{"compound": "a-InGaZnO4 cooled at a rate of 3 × 10¹² K/s", "system": "Ga atom (bonded to 5 O at 1.86 to 2.07 Å), quenched structure 4, no defects", "method": "r2SCAN meta-GGA", "remark": "such values missed their lab check; a learned potential made the glass", "nuclear quadrupole coupling constant C_Q of ⁷¹Ga [MHz]": -18.2, "EFG asymmetry parameter η": 0.70}